Relaxed structures from a DFT study of the reaction H2* → 2 H* on Al/Ir-terminated IrAl(110) precovered with 11.7 H per nm²

They can include metastable forms and reference structures, such as a clean host or a free molecule. Learned potentials proposed many of the starting structures, and made any amorphous part.

A slab (Al32H12Ir32), relaxed in rev-vdW-DF2 with the first 32 atoms held:
76
Lattice="10.4141 0 0 -3.4714 9.8185 0 0 0 22.5" pbc="T T F"
Ir 0.868 1.227 6
Al 3.471 1.227 6
Ir 6.075 1.227 6
Al 8.678 1.227 6
Al 0 3.682 6
Ir 2.603 3.682 6
Al 5.207 3.682 6
Ir 7.81 3.682 6
Ir -0.868 6.136 6
Al 1.736 6.136 6
Ir 4.339 6.136 6
Al 6.943 6.136 6
Al -1.736 8.591 6
Ir 0.868 8.591 6
Al 3.471 8.591 6
Ir 6.075 8.591 6
Al 0 0 8.126
Ir 2.603 0 8.126
Al 5.207 0 8.126
Ir 7.81 0 8.126
Ir -0.868 2.455 8.126
Al 1.736 2.455 8.126
Ir 4.339 2.455 8.126
Al 6.943 2.455 8.126
Al -1.736 4.909 8.126
Ir 0.868 4.909 8.126
Al 3.471 4.909 8.126
Ir 6.075 4.909 8.126
Ir -2.603 7.364 8.126
Al 0 7.364 8.126
Ir 2.603 7.364 8.126
Al 5.207 7.364 8.126
Ir 0.865 1.229 10.205
Ir 7.809 3.683 10.204
Ir 4.338 6.137 10.205
Ir 0.866 8.593 10.205
Al 3.478 1.229 10.26
Ir 6.081 1.222 10.273
Al 8.679 1.22 10.26
Al 0.007 3.684 10.26
Ir 2.61 3.677 10.272
Al 5.207 3.674 10.26
Ir -0.861 6.132 10.273
Al 1.736 6.13 10.26
Al 6.95 6.138 10.26
Al -1.735 8.585 10.26
Al 3.478 8.593 10.26
Ir 6.081 8.586 10.272
Ir -0.839 2.434 12.335
Ir 6.104 4.888 12.334
Ir 2.633 7.343 12.334
Ir -0.838 9.797 12.334
Al 0.06 0.047 12.426
Al 1.711 2.383 12.426
Ir 4.352 2.445 12.388
Al 7.003 2.501 12.426
Al 8.655 4.837 12.427
Ir 0.881 4.9 12.388
Al 3.532 4.956 12.427
Al 5.183 7.291 12.427
Ir -2.59 7.355 12.388
Al 0.06 7.411 12.427
Al 1.711 9.746 12.427
Ir 4.353 9.809 12.387
H 7.003 0.572 13.673
H 5.166 1.872 13.677
H 3.529 3.023 13.673
H 1.693 4.325 13.677
H 0.059 5.481 13.672
H -1.778 6.779 13.677
H 7.004 7.939 13.673
H 5.165 9.235 13.677
H 2.425 0.127 13.936
H 9.375 2.576 13.938
H 5.919 5.02 13.939
H 2.438 7.481 13.938
